Calculated properties

La2Te2S (space group R-3m), -1.5% (0001) biaxial strain by r²SCAN+D4 => volume per atom 35.2 Å^3/atom
TiNbSn2As2 (space group P4mm), +4.5% biaxial strain in the (001) plane by HSE06 hybrid DFT => volume per atom 21.0 Å^3/atom
BaCoSeSO8 (space group Cm), moments aligned ↑↑↓ by GGA-PBEsol (remark: doubtful) => energy relative to the state initialized with parallel spins -1.599 meV per Co atom
SrFe2Se4 (space group I4/m), under biaxial strain of +2.4% in the (001) plane, other dimensions fixed by v2-sregTM => electronic DOS in a window of about ±0.2 eV centered on the Fermi energy 0.757 states/eV per atom, spin polarization P close to the Fermi level 22.13 %, maximum local spin moment 2.246 μ_B